Simulation summary

PBEsol run on MgZnO2 (11-20) in P3m1, 4.9-Å-thick slab finished: IP = 5.8 eV
rev-vdW-DF2 run on MoO3-II in P21/m, sheet, 1 layer finished: IP = 8.7 eV; vs experimental value: MoO3 (Pnma): ionisation energy 9.5 eV
LDA run on tin dioxide (SnO2) in P6_3mc, two-dimensional (2D) nanosheet, 5 ML (remark: doubtful) finished: IP = 8.8 eV; vs experimental value: SnO2 (P42/mnm): ionisation energy 8.6 eV
LDA run on SnGe2STe2 in Cm, (010) surface, 8.4 Å film finished: IP = 5.0 eV
LDA run on 1T-tin disulfide, two-dimensional (2D) nanosheet, 3 ML finished: IP = 6.8 eV; vs experimental value: SnS2 (P-3m1): ionisation energy 6.44 eV (single crystal, 300 K, slight surface contamination, possible band bending, XPS)
rSCAN run on 2H-MoTe2 in P63/mmc, sheet, 3 layers finished: IP = 5.0 eV; vs experimental value: MoTe2 (P63/mmc): ionisation energy 4.9 eV ((0001) face, photoemission)
WC run on antimony telluride (Sb2Te3) in R-3m, two-dimensional (2D) nanosheet, 3 ML finished: IP = 4.6 eV
HSE06@PBE run on Sn3S5Se, two-dimensional (2D) nanosheet (remark: doubtful) finished: IP = 7.3 eV